DFT results

[r²SCAN] Zr2InN [P63/mmc], dilute Si solute (remark: it replaces In): enthalpy of solution at saturation = 1.41 eV, change in volume on solute incorporation = -7.4 Å³ per solute atom
[r2SCAN+rVV10] cubic ordered InSb0.125As0.875 [F-43m, No. 216], dilute V impurity (remark: it replaces In): enthalpy of solution at saturation = 1.25 eV, change in volume on solute incorporation = -11.8 Å³ per solute atom, impurity moment μ_imp = 1.8 Bohr magnetons
[r²SCAN] V2AlC MAX phase [P63/mmc], dilute Cr solute (remark: it replaces V): enthalpy of solution at saturation = 0.44 eV, change in volume on solute incorporation = -1.0 Å³ per solute atom, impurity moment μ_imp = 1.5 Bohr magnetons
[r²SCAN] hexagonal Mg7 Ru1 Y3 [P6_3/mmc, No. 194], dilute Zr impurity (remark: it replaces Y): enthalpy of solution at saturation = 0.92 eV, change in volume on solute incorporation = -7.8 Å³ per solute atom
[r²SCAN] beta-Mn-type Mo3Al2C, dilute O substitutional on C: enthalpy of solution at saturation = 3.55 eV, change in volume on solute incorporation = -0.1 Å³ per solute atom
[r²SCAN] ZrTiN2 [P4/mmm], dilute Au solute (remark: it replaces Ti): enthalpy of solution at saturation = 2.97 eV, change in volume on solute incorporation = 6.7 Å³ per solute atom
[r²SCAN] L10 NiCu, dilute Al impurity (remark: it replaces Cu): enthalpy of solution at saturation = -0.06 eV, change in volume on solute incorporation = 1.3 Å³ per solute atom
[r²SCAN] monoclinic Nb6C5 [C2/m, No. 12], dilute Sn impurity (remark: it replaces Nb): enthalpy of solution at saturation = 4.14 eV, change in volume on solute incorporation = 2.2 Å³ per solute atom
[r²SCAN] monoclinic Al3 Fe2 Si3 [P2_1/c, No. 14], dilute Bi impurity (remark: it replaces Si): enthalpy of solution at saturation = 2.08 eV, change in volume on solute incorporation = 12.2 Å³ per solute atom
[r²SCAN] Fe2Si [P-3m1], dilute In solute (remark: it replaces Si): enthalpy of solution at saturation = 2.61 eV, change in volume on solute incorporation = 9.8 Å³ per solute atom
[r²SCAN] rhombohedral Si1 Ti5 [R32, No. 155], dilute B substitutional on Si: enthalpy of solution at saturation = 1.96 eV, change in volume on solute incorporation = -7.4 Å³ per solute atom
[r²SCAN] C54 TiSi2 [Fddd], dilute Ta solute (remark: it replaces Ti): enthalpy of solution at saturation = -0.06 eV, change in volume on solute incorporation = 1.1 Å³ per solute atom